Calculated properties

Formula, Symmetry, System, Functional, Remark, Electronic density of states near the Fermi level (within about 0.2 eV) [states/eV per atom]
MnAu3(100) surface, I4/mmm, 8.0 Å film, LDA, doubtful, 0.561